pentaniobium trisilicide (Nb$_5$Si$_3$) in #140 was studied in DFT (r2SCAN), where its mean phonon frequency (Nb) equals 192 cm-1 and its mean phonon frequency (Si) equals 355 cm-1.

Within DFT (r2SCAN), Ba4Cu2Sc2O9 in Fmmm is found to have a mean phonon frequency (Ba) of 102 cm-1, a mean phonon frequency (Cu) of 209 cm-1, a mean phonon frequency (Sc) of 284 cm-1 and a mean phonon frequency (O) of 349 cm-1.